Simulation summary

CCSD(T) with measured sublimation enthalpies predicts that the reaction Ru(cymene)(tmm)(g) + 14 O2(g) → Ru(s) + 14 CO2(g) + 10 H2(g) (cymene: p-cymene, tmm: trimethylenemethane) has a heat of reaction at 298 K (ΔH) of -58.94 eV. CCSD(T) with measured sublimation enthalpies predicts that the reaction Rh(acac)(CO)2(g) + 1/2 BH3(g) → Rh(s) + 1/2 BH2OC(CH3)(CHC(CH3)(O))(g) + 2 CHCOH(g) + 1/2 CO2(g) (acac: acetylacetonate) has a heat of reaction at 298 K (ΔH) of 3.81 eV. ωB97M(2) with measured sublimation enthalpies predicts that the reaction 2 MoOF4(g) + 3/2 N2H4(g) → Mo(s) + MoO2F2(g) + 3/2 N2(g) + 6 HF(g) (remark: the same calculation in ωB97M-V missed its lab check) has a heat of reaction at 298 K (ΔH) of -0.76 eV. CCSD(T) with measured sublimation enthalpies gives the reaction Ir(CH2CHCH2)3(g) + 51/4 O2(g) → Ir(s) + 9 CO2(g) + 15/2 H2O(g) a heat of reaction at 298 K (ΔH) of -58.31 eV.